First-principles data

hafnium(IV) oxide (space group Pca2_1, No. 29), Si(Hf)–O(i) complex, net charge -2, oxygen site of coordination number 3, defect symmetry C1 by r2SCAN => mean distance from Si to 4 O neighbours (for the defect's Si) 1.682 Å, bond length O-Si (the shortest at the defect) 1.661 Å, net spin moment 0 μB